Q: What does DFT (PBEsol) give for RaSr2Ca [No. 225]?
A: The ω_log is 4.2 meV and the λ × mean-squared phonon energy is 8 meV².

Task: estimate the DFT (PBEsol) result for Zr2PI2 [P-3m1].
Answer: ω_log 14.0 meV and λ × mean-squared phonon energy 92 meV²

Q: What does DFT (PBEsol) give for LiZnGa [P-6m2]?
A: The ω_log is 10.7 meV, the intrinsic London penetration depth is 35 nm, the ξ_clean is 1079 nm, the relative spread of the superconducting gap Δ_k across the Fermi surface is 80 % and the λ × mean-squared phonon energy is 151 meV².

Task: estimate the DFT (PBEsol) result for PtCuAl4 [No. 123].
Answer: ω_log 19.9 meV and λ × mean-squared phonon energy 238 meV²

Task: estimate the DFT (PBEsol) result for NiAs-type ScTe.
Answer: ω_log 13.1 meV, intrinsic London penetration depth 71 nm, ξ_clean 3250 nm, λ × mean-squared phonon energy 107 meV² and depairing critical current density in the clean limit 1 MA/cm²

Q: What does DFT (PBEsol) give for La2YTh [No. 123]?
A: The ω_log is 7.5 meV, the intrinsic London penetration depth is 65 nm, the ξ_clean is 30 nm, the relative spread of the superconducting gap Δ_k across the Fermi surface is 16 % and the λ × mean-squared phonon energy is 93 meV².

Q: What does DFT (PBEsol) give for 1T-PtTe2?
A: The ω_log is 12.2 meV and the λ × mean-squared phonon energy is 66 meV².

Task: estimate the DFT (PBEsol) result for LiNb2Se4 [No. 164].
Answer: ω_log 16.7 meV, intrinsic London penetration depth 99 nm, ξ_clean 107 nm, relative spread of the superconducting gap Δ_k across the Fermi surface 57 % and λ × mean-squared phonon energy 236 meV²

Task: estimate the DFT (PBEsol) result for CaYIr4 [No. 216].
Answer: ω_log 10.5 meV, intrinsic London penetration depth 86 nm, ξ_clean 14 nm, relative spread of the superconducting gap Δ_k across the Fermi surface 27 % and λ × mean-squared phonon energy 170 meV²

Q: What does DFT (PBEsol) give for Sc3ZrIn2N2 [P3m1]?
A: The ω_log is 23.7 meV and the λ × mean-squared phonon energy is 332 meV².

Q: What does DFT (PBEsol) give for ScHfBeAl3 [No. 166]?
A: The ω_log is 24.2 meV, the intrinsic London penetration depth is 76 nm, the ξ_clean is 1580 nm and the λ × mean-squared phonon energy is 306 meV².

Task: estimate the DFT (PBEsol) result for AlP2 [No. 205].
Answer: ω_log 23.5 meV, intrinsic London penetration depth 53 nm, ξ_clean 172 nm, relative spread of the superconducting gap Δ_k across the Fermi surface 16 % and λ × mean-squared phonon energy 467 meV²

Task: estimate the DFT (PBEsol) result for ScAgHg2 [No. 225].
Answer: ω_log 5.6 meV, intrinsic London penetration depth 45 nm, ξ_clean 1286 nm and λ × mean-squared phonon energy 58 meV²

Task: estimate the DFT (PBEsol) result for KBaCu2P2 [No. 164].
Answer: ω_log 18.3 meV and λ × mean-squared phonon energy 143 meV²

Q: What does DFT (PBEsol) give for Ba3Ag2 [No. 139]?
A: The ω_log is 6.1 meV, the intrinsic London penetration depth is 72 nm, the ξ_clean is 636 nm and the λ × mean-squared phonon energy is 25 meV².

Task: estimate the DFT (PBEsol) result for BaMg [Pm-3m].
Answer: ω_log 8.8 meV and λ × mean-squared phonon energy 48 meV²

Q: What does DFT (PBEsol) give for Nb2TcB2 [No. 127]?
A: The ω_log is 28.8 meV, the intrinsic London penetration depth is 55 nm, the ξ_clean is 185 nm, the relative spread of the superconducting gap Δ_k across the Fermi surface is 19 % and the λ × mean-squared phonon energy is 670 meV².

Q: What does DFT (PBEsol) give for SrCu2Ga [No. 166]?
A: The ω_log is 10.0 meV, the intrinsic London penetration depth is 40 nm, the ξ_clean is 2793 nm and the λ × mean-squared phonon energy is 65 meV².

Q: What does r2SCAN meta-GGA give for BH [No. 69]?
A: The ω_log is 52.6 meV and the r2SCAN-calculated λ × mean-squared phonon energy is 1709 meV².

Q: What does DFT (PBEsol) give for La3Th [No. 123]?
A: The ω_log is 6.8 meV, the intrinsic London penetration depth is 70 nm, the ξ_clean is 13 nm, the relative spread of the superconducting gap Δ_k across the Fermi surface is 26 % and the λ × mean-squared phonon energy is 102 meV².

Task: estimate the r2SCAN meta-GGA result for Ir2BeSi [No. 225].
Answer: ω_log 11.6 meV and r2SCAN-calculated λ × mean-squared phonon energy 103 meV²

Task: estimate the DFT (PBEsol) result for Ba5Al5Pb [P-6m2].
Answer: ω_log 10.6 meV, intrinsic London penetration depth 99 nm, ξ_clean 2807 nm and λ × mean-squared phonon energy 96 meV²

Q: What does DFT (PBEsol) give for NaCuH3 [No. 221]?
A: The ω_log is 85.7 meV, the intrinsic London penetration depth is 39 nm, the ξ_clean is 294 nm, the relative spread of the superconducting gap Δ_k across the Fermi surface is 21 % and the λ × mean-squared phonon energy is 4631 meV².

Q: What does DFT (PBEsol) give for Tc6RuRh [No. 187]?
A: The ω_log is 21.1 meV, the intrinsic London penetration depth is 40 nm, the ξ_clean is 74 nm, the relative spread of the superconducting gap Δ_k across the Fermi surface is 56 % and the λ × mean-squared phonon energy is 333 meV².

Task: estimate the DFT (PBEsol) result for CsIrPtAs2 [I-4m2].
Answer: ω_log 9.8 meV, intrinsic London penetration depth 70 nm, ξ_clean 76 nm, relative spread of the superconducting gap Δ_k across the Fermi surface 106 % and λ × mean-squared phonon energy 141 meV²

Q: What does DFT (PBEsol) give for Nb3Bi2 [No. 139]?
A: The ω_log is 10.0 meV, the intrinsic London penetration depth is 58 nm, the ξ_clean is 430 nm, the relative spread of the superconducting gap Δ_k across the Fermi surface is 44 % and the λ × mean-squared phonon energy is 122 meV².

Task: estimate the DFT (PBEsol) result for SrPdN [P42/mmc].
Answer: ω_log 23.7 meV and λ × mean-squared phonon energy 153 meV²

Q: What does DFT (PBEsol) give for Cu3Au-type Mg3In?
A: The ω_log is 13.2 meV, the intrinsic London penetration depth is 29 nm, the ξ_clean is 9185 nm and the λ × mean-squared phonon energy is 117 meV².

Task: estimate the DFT (PBEsol) result for Pd3TlInSe2 [No. 166].
Answer: ω_log 7.8 meV, intrinsic London penetration depth 79 nm, ξ_clean 1743 nm and λ × mean-squared phonon energy 61 meV²

Q: What does DFT (PBEsol) give for ThCoP [No. 109]?
A: The ω_log is 15.7 meV, the intrinsic London penetration depth is 90 nm, the ξ_clean is 561 nm and the λ × mean-squared phonon energy is 170 meV².

Task: estimate the DFT (PBEsol) result for Y2C2S [No. 12].
Answer: ω_log 25.8 meV, intrinsic London penetration depth 50 nm, ξ_clean 583 nm, relative spread of the superconducting gap Δ_k across the Fermi surface 30 % and λ × mean-squared phonon energy 913 meV²

Task: estimate the DFT (PBEsol) result for Mo2H3 [No. 164].
Answer: ω_log 25.9 meV, intrinsic London penetration depth 47 nm, ξ_clean 984 nm and λ × mean-squared phonon energy 864 meV²